DFT results

r2SCAN predicts that Au4Mg [I4/m, tetragonal] has an energy of formation of -0.33 eV/atom.
r2SCAN+rVV10 gives Pu2UNa2Se6 [C2/m, monoclinic] an energy of formation of -1.68 eV/atom.
r2SCAN predicts that K4O12Cl [Im-3, cubic] has an energy of formation of -0.72 eV/atom.
r2SCAN gives BiAgP2O7 [P21/c, monoclinic] an energy of formation of -1.92 eV/atom.